Calculated properties

| compound | symmetry | system | method | remark | result | experiment |
|---|---|---|---|---|---|---|
| C5 Nb2 Si2 Zr1 | No. 156 | Al incorporated on the Si sublattice (site 2 of 2), 1 in every 8 substituted | DFT-r2SCAN | - | average DOS within approximately ±0.4 eV of the Fermi level 0.225 states/eV per atom | - |
| ordered W₀.₅Mo₀.₅Ni | No. 123 | - | DFT-PBEsol | - | average DOS within approximately ±0.4 eV of the Fermi level 0.960 states/eV per atom | - |
| Hf₃IrAl₃Si₂ (hafnium iridium aluminum silicide) | No. 157 | Ge incorporated on the Si sublattice, 1 in every 6 substituted | vdW-DF3-opt2 | - | average DOS within approximately ±0.4 eV of the Fermi level 0.576 states/eV per atom | - |
| corundum-type vanadium sesquioxide | No. 167 | - | DFT (LDA) | - | average DOS within approximately ±0.4 eV of the Fermi level 0.827 states/eV per atom; electron spin polarization in an energy window around E_F 46.84 %; largest local magnetic moment (spin contribution) 1.108 μ_B | ordered moment 1.2 μB (for V) |
| Zr2TaS6 | - | neutral Zr vacancy in a sheet, 27-atom cell | DFT-PBEsol | doubtful | average DOS within approximately ±0.4 eV of the Fermi level 0.340 states/eV per atom | - |
| Fe₂Al₃Si (iron aluminum silicide) | No. 227 | Sn incorporated on the Fe sublattice, 1 in every 8 substituted | DFT-HSE06 | - | average DOS within approximately ±0.4 eV of the Fermi level 0.266 states/eV per atom | - |
| Rh₃Pt intermetallic | No. 194 | neutral Pt monovacancy, 24-atom simulation cell | DFT-r2SCAN | - | average DOS within approximately ±0.4 eV of the Fermi level 1.697 states/eV per atom | - |
| Ag₈In₃ intermetallic | No. 12 | - | DFT-PBEsol | - | average DOS within approximately ±0.4 eV of the Fermi level 0.271 states/eV per atom | - |